First-principles data

Formula & Symmetry & System & Functional & Remark & Result \\
\hline
monoclinic HfO₂ & P2₁/c & Sr substituting for Hf neighboring the Cu interstitial (Sr_Hf–Cuᵢ), charge +1, atom: Sr with 7 O at 2.27 to 2.49 Å, part of the defect & r²SCAN ΔSCF & such values missed their lab check, which had only other elements & Sr 3d BE shift referenced to the strontium-on-hafnium defect with charge -2 0.77 eV; Sr 3d initial-state CLS vs. Sr_Hf (q = -2) 0.76 eV; final-state relaxation contribution to the Sr 3d BE shift (reference: Sr on the Hf sublattice at charge -2) 0.01 eV \\
SiO₂ on 4H-SiC(0001) and (000-1) (model 4) & - & Si atom (bonded to 3 C at 1.84 to 1.87 Å and 1 O at 1.85 Å; bonded to the added O; 3.3 Å into the 4H-SiC from the interface at the Si face (0001) of 4H-SiC) at a regular C-C bond with added O (charge +2; 0.9 Å into the 4H-SiC from the interface at the Si face (0001) of 4H-SiC) in a stack & PBEsol ΔSCF on HSE06 geometries & atoms' shifts narrowly missed their lab check; one small model of the interface; atoms move off their sites; the passivant doesn't stay bonded at the defect; a bond of the stack has broken; the named bond stays whole, and another breaks; the frozen core made Si's shifts 12% too large in test molecules & Si 2p binding energy shift with respect to the average in the interior of defect-free 4H-SiC 1.78 eV; Si 2p initial-state shift with respect to the average binding energy in the interior of the 4H-SiC without the defect 1.69 eV; final-state shift ΔE_final(Si 2p) vs. the mean line inside defect-free 4H-SiC 0.09 eV \\
amorphous Ga-Zn-O with Ga:Zn = 1:1 & - & O atom (bonded to 2 Ga and 1 Zn; 3.17 Å from the defect) at an O vacancy holding one H (charge -1; as H on metal; the missing O was bonded to 2 Ga and 1 Zn; nearest metals Zn at 1.7 Å, Ga at 1.7 Å, Ga at 2.1 Å, Zn at 3.4 Å and Ga at 3.5 Å) & HSE06 on r²SCAN geometries & such values missed their lab check; a learned potential made the glass; metals trap two of the electrons & C_Q(¹⁷O) 5.65 MHz \\
a-InGaZnO (In:Ga:Zn = 4:1:1) & - & O atom (bonded to 3 In and 1 Zn at 2.08 to 2.30 Å), defect-free, quenched sample 5 & r2SCAN & such values missed their lab check; a learned potential made the glass & C_Q(¹⁷O) 1.56 MHz; EFG asymmetry parameter η 0.49 \\
[As(C₄H₃O₆)(OH)]⁻(aq) & - & trigonal pyramidal, singlet, ligand bound by 1 alcohol O and 1 carboxyl O, protonated at alcohol O; ligand, in any protonation state: L-tartrate & ωB97M-V/SMD//B3LYP-D4 with no outer waters & - & Wiberg bond order from As to the ligand's alcohol O 0.77; ligand carboxyl O–As Wiberg bond order 0.62; Wiberg bond index (WBI) between As and the hydroxo ligand 0.89 \\
a-InGaZnO (In:Ga:Zn = 3:2:1) & - & O atom (bonded to 1 In and 2 Ga; 2.80 Å from the defect) at interstitial H (charge -1; as a hydroxyl; nearest metals Ga at 2.3 Å, Zn at 2.6 Å, In at 2.7 Å, Ga at 2.7 Å and Ga at 3.0 Å) & HSE06 on r²SCAN geometries & such values missed their lab check; a learned potential made the glass; it may ionize in a larger cell; metals trap two of the electrons, and in HSE06 such forms are almost never as stable as charge +1 & C_Q(¹⁷O) 5.70 MHz \\
NHN(a) → NH(a) + N(a) on the Pt(111) facet & - & - & harmonic transition-state theory on rev-vdW-DF2 & this method missed its lab check on barriers & log10 of the rate constant of the forward reaction in s⁻¹ at 200 °C -5.9; log10 of the rate constant of the forward reaction in s⁻¹ at 300 °C -2.7; log10 of the rate constant of the forward reaction in s⁻¹ at 400 °C -0.3; log10 of the reverse rate coefficient in s⁻¹ per surface site at 300 °C, for unit coverages of the reacting species -8.4 \\
Pca2_1 Hf₀.₅Zr₀.₅O₂(111) ferroelectric capacitor with Pt(111) electrodes under short-circuit boundary conditions & - & 6 cation planes thick, ordered alloy, fcc Pt strained to fit the film, abrupt single-domain model, polarization counted from cubic fluorite, with 1/2 N added for each outermost cation at its top interface, polarized away from the top interface & r²SCAN+rVV10 & not checked against measurements; an electrode reconstructed & out-of-plane polarization at the film center normalized to the bulk value 82 % \\
Ti-site co-substituted BaTiO₃ perovskite (1 Zn + 2 Nb, 8-f.u. cell) & - & lowest arrangement found, stress-free, space group Cm & r²SCAN+rVV10 & not checked against measurements & oxygen character of the valence-band-edge states 0.76; zinc character of the valence-band-edge states 0.18; titanium character of the valence-band-edge states 0.05; normalised weight w_Ti at the conduction band edge 0.66; normalised weight w_Nb at the conduction band edge 0.22; normalised weight w_O at the conduction band edge 0.11 \\
cubic diamond (carbon) & - & substitutional Mn atom, net spin 1 μB at charge 0 and 0 μB at charge -1 & HSE06 & such values missed their lab check & PL FWHM (0 K, electron capture, initial charge 0) 0.13 eV; emission linewidth at 0 K for hole capture by the -1 charge state 0.13 eV \\
CH₃CHI(ads) on Ru(0001) with an initial acetylacetonate coverage of 2.5 per nm² & - & 1.59 nm² cell, acac: acetylacetonate & r²SCAN+rVV10//rev-vdW-DF2 & the same calculation in rev-vdW-DF2 missed its lab check on clean surfaces & ΔE_form with CH₄, HI and H₂ gases as the energy reference 1.25 eV \\
HfB₂ & P6/mmm & Pt substituting for Hf (Pt_Hf), rich limits set by the pure elements or spontaneous vacancies, ignoring other compounds & RPBE on r²SCAN geometries & not checked against measurements; may not be converged with the cell's size & solution energy of Pt under Hf-rich conditions, relative to bulk Pt 5.33 eV; solution energy of Pt under B-rich conditions, relative to bulk Pt 2.40 eV \\